First-principles data

β-Ga2O3, defect pair of a substitutional C impurity at the O site and a substitutional C impurity at the O site, charge state +1, 3-coordinated O site, C_i site symmetry by RPBE at r²SCAN's lattice => carbon–carbon bond distance in the defect centre 1.312 angstrom
diamond (C), C interstitial, q = -2, point group Cs by RPBE at r²SCAN's lattice (remark: the structure may be metastable in r2SCAN) => shortest C–C bond length at the defect 1.338 angstrom
amorphous SiO2 after drying, with 1.4 free OH/nm² and exposed, strained Si centers, C atom (bonded to 2 C and Si) of intact adsorbed SiPh(OMe)3, areal coverage of 0.69 per square nanometer by r²SCAN+rVV10 (remark: one small patch, and a learned potential made the glass; the surface is metastable, as it has a lower form; at best metastable, as a reacted form is lower) => bond distance R(C–C) 1.40 angstrom, C–Si bond length 1.84 angstrom, z − z(top heavy atom of the adsorbate-free surface) 2.1 angstrom